First-principles data

Formula & Case & Theory & Remark & Initial-state chemical shift of the In 1s binding energy from its mean in the defect-free film [eV] & Initial-state In 1s core-level binding energy shift relative to the same atom in the defect-free structure [eV] \\
\hline
low-density amorphous InGaZnO$_4$ (5.53 g/cm³) & In atom (bonded to 5 O; to 6 O without the defect; 2.32 Å from the defect) at an O vacancy (charge +2; the missing O was bonded to 2 In, 1 Ga and 1 Zn; nearest metals Ga at 2.2 Å, In at 2.3 Å, In at 2.6 Å, Zn at 3.7 Å and Zn at 3.7 Å) & r2SCAN & not checked against measurements; a learned potential made the glass; includes a lasting rearrangement of the glass; without the cell's charged background, about 0.2 eV higher per unit of positive charge; with the core hole its sign may differ & 0.69 & 0.49 \\